First-principles data

Within HSE06, the hydrogen-fluorine pair (H_i–F_O) in alpha-quartz silica (space group P3_221) (M_tot = 1 μ_B at q = -1, M_tot = 0 μ_B at q = -2) (remark: it has rearranged away from the named sites; one charge is never the lowest (negative U); the pair isn't bound at some charges; one vibration describes it poorly; such barriers missed their lab check, and real ones can be far lower) is found to have a classical thermal barrier for electron capture from the 1D configuration-coordinate model, starting charge state -1 of 0.04 eV, a Marcus electron-capture barrier, q = -1 of 0.02 eV and a Marcus-theory energy barrier to hole capture, initial charge -2 of 2.41 eV.
Within r²SCAN ΔSCF on r²SCAN+rVV10 geometries, a C atom (bonded to H, O and 2 C; one of 4 alike) of intact adsorbed Ti(OiPr)4 on bare Ru(0001) (coverage 0.63 per nm²) (remark: its lab check passed, but had no case like this) is found to have a binding energy of the C 1s photoemission line (zero at the Fermi level, calibrated using one measured line) of 286.18 eV.
A Ga atom (bonded to 5 O; 3.78 Å from the defect) at interstitial H (charge +1; as a hydroxyl; nearest metals Ga at 2.4 Å, In at 2.6 Å, In at 2.7 Å, In at 3.4 Å and In at 3.6 Å) in amorphous indium gallium oxide with an atomic In:Ga ratio of 3:1 was studied in r2SCAN (remark: such values missed their lab check; a learned potential made the glass), where its quadrupole interaction constant C_Q of the ⁷¹Ga nucleus equals -23.0 MHz and its EFG asymmetry parameter η equals 0.77.
The reaction OH(surface) + HCl(g) → Cl(surface) + H2O(g) on Si(111) surface with every top-layer Si capped by one OH, after 5.2 OH per nm² are exchanged for Cl (simulation cell with a 1.15 nm² cross-section parallel to the surface) was studied in rev-vdW-DF2//r²SCAN+rVV10 (remark: r2SCAN+rVV10 missed its lab check on metals), where its mean energy of reaction for building up this coverage from zero equals -0.17 eV and its mean energy change of the reaction on going from 2.6 nm⁻² to this coverage equals -0.14 eV.